DFT results

| Compound | Space group | Functional | Result |
|---|---|---|---|
| FeMn3Sb4 | Cmce, #64 | r²SCAN | ΔEf -0.1 eV per atom |
| Be12LaOs | Fm-3c, #226 | r²SCAN+rVV10 | atomic volume 11 Å^3/atom |